According to DFT (r2SCAN), a substitutional ruthenium impurity at the iron site (Ru_Fe) in awaruite (FeNi₃) (1 in 8) has a mean density of states in a window of roughly ±0.4 eV centred on EF of 0.652 states/eV per atom, a degree of spin polarisation around EF of -55.87 %, a net spin magnetisation per cell of 41.64 μB and a largest atomic spin magnetic moment of 3.244 μB.
At the r2SCAN+rVV10 level, tetragonal GaMg₁₄Sn (space group P4/mmm) shows a mean density of states in a window of roughly ±0.4 eV centred on EF of 0.378 states/eV per atom.
According to DFT (LDA), rhombohedral GeMn₃ (space group R-3m) has a mean density of states in a window of roughly ±0.4 eV centred on EF of 1.623 states/eV per atom, a degree of spin polarisation around EF of 13.80 % and a largest atomic spin magnetic moment of 1.981 μB. When GeMn3 (D0_19, P63/mmc) is measured, the ordered moment is 2.4 μB (for Mn, 77 K, composition Mn3.4Ge).
At the DFT (r2SCAN) level, In substituting for Ge in TaGe2 (space group P3212) (1 in 18) shows a mean density of states in a window of roughly ±0.4 eV centred on EF of 0.299 states/eV per atom.
According to DFT (r2SCAN), a substitutional scandium impurity at the yttrium site (Sc_Y) (site 3 of 4) in orthorhombic CuSn₈Y₄ (space group Pmm2) (1 in 8) has a mean density of states in a window of roughly ±0.4 eV centred on EF of 0.345 states/eV per atom.
According to DFT (r2SCAN), rhombohedral InSbSn (space group R3m) has a mean density of states in a window of roughly ±0.4 eV centred on EF of 0.391 states/eV per atom.
According to DFT (PBEsol), a substitutional boron impurity at the carbon site (B_C) (site 3 of 3) in rhombohedral C₃Hf₄N₄Ti₃ (space group R3m) (11.1% B) has a mean density of states in a window of roughly ±0.4 eV centred on EF of 0.296 states/eV per atom.
According to hybrid DFT (HSE06), a substitutional tungsten impurity at the molybdenum site (W_Mo) (next to 4 Nb and 4 Ta) in orthorhombic ordered Ta₀.₂₅Nb₀.₇₅Mo (space group Pmmm) (1 in 16) has a mean density of states in a window of roughly ±0.4 eV centred on EF of 0.604 states/eV per atom.
At the DFT (r2SCAN) level, Ba substituting for Sr in SrYGa4 (space group I-4m2) (1 in 5) shows a mean density of states in a window of roughly ±0.4 eV centred on EF of 0.522 states/eV per atom.
At the DFT (r2SCAN) level, tetragonal HfMnRhTi (space group P4mm) shows a mean density of states in a window of roughly ±0.4 eV centred on EF of 0.335 states/eV per atom.
According to DFT (LDA), a substitutional indium impurity at the copper site (In_Cu) in tetragonal AlCuPt₂ (space group P4/mmm) (25% In) has a mean density of states in a window of roughly ±0.4 eV centred on EF of 0.235 states/eV per atom.
At the HSEsol level, neutral antisite copper on the zirconium sublattice (Cu_Zr) in tetragonal CuNiZr₄ (space group P4/mcc) (24-atom cell) shows a mean density of states in a window of roughly ±0.4 eV centred on EF of 0.808 states/eV per atom.
At the r2SCAN+rVV10 level, a substitutional germanium impurity at the cobalt site (Ge_Co) in fluorite-type CoSi₂ (1 in 8) shows a mean density of states in a window of roughly ±0.4 eV centred on EF of 0.202 states/eV per atom.
According to DFT (LDA), a neutral oxygen vacancy (V_O) (4-fold site) in rhombohedral AgBi₂O₆Pt (space group R3) (30-atom cell) has a mean density of states in a window of roughly ±0.4 eV centred on EF of 0.344 states/eV per atom.
At the hybrid DFT (HSE06) level, a neutral silicon self-interstitial (Siᵢ) in rhombohedral Al₄PtSi (space group R-3m) (24-atom cell) (remark: doubtful) shows a mean density of states in a window of roughly ±0.4 eV centred on EF of 0.213 states/eV per atom.
At the DFT (r2SCAN) level, NaCl-type AsIn shows a mean density of states in a window of roughly ±0.4 eV centred on EF of 0.461 states/eV per atom.
According to DFT (r2SCAN), hexagonal YZr₁₁ (space group P6/mmm) has a mean density of states in a window of roughly ±0.4 eV centred on EF of 1.164 states/eV per atom.
At the hybrid DFT (HSE06) level, a substitutional gold impurity at the rhodium site (Au_Rh) in cubic Rh₃V (space group Pm-3m) (1 in 24) shows a mean density of states in a window of roughly ±0.4 eV centred on EF of 0.455 states/eV per atom.
At the hybrid DFT (HSE06) level, the neutral argon interstitial (Arᵢ) in rhombohedral BaHf₄S₈ (space group R-3m) (26-atom cell) shows a mean density of states in a window of roughly ±0.4 eV centred on EF of 0.278 states/eV per atom.
According to hybrid DFT (HSE06), Ag2SbTe2Se (space group Cmc21) has a mean density of states in a window of roughly ±0.4 eV centred on EF of 0.589 states/eV per atom.
At the DFT (r2SCAN) level, a substitutional aluminum impurity at the silicon site (Al_Si) in orthorhombic NiSi (space group Pmmn) (25% Al) shows a mean density of states in a window of roughly ±0.4 eV centred on EF of 0.205 states/eV per atom.
At the DFT (r2SCAN) level, cubic Ge₄NiPt₃Rh₄ (space group P-43m) shows a mean density of states in a window of roughly ±0.4 eV centred on EF of 0.389 states/eV per atom and a mixing energy relative to RhPtGe and RhNiGe in the F-43m structure of 8.927 meV/atom.
At the DFT (r2SCAN) level, Bi substituting for Sn (site 2 of 3) in La2PdCu3Sn4 (space group C222) (1 in 12) shows a mean density of states in a window of roughly ±0.4 eV centred on EF of 0.414 states/eV per atom.
According to DFT (PBEsol), hexagonal AlNV₂ (space group P6₃/mmc) has a mean density of states in a window of roughly ±0.4 eV centred on EF of 0.709 states/eV per atom.